First-principles data

Formula, Symmetry, Theory, G-modulus [GPa], Elastic modulus [GPa]
HfTa4C4As, "P6_3/mmc, #194", r2SCAN, 176.8, 436
W-Fe-Co compound W2Fe3Co, "R-3m, #166", r2SCAN, 98, 240